Calculated properties

At the PBEsol level, BaSrAg2Te2F2 [P4mm] shows a formation energy of -1.95 eV per atom.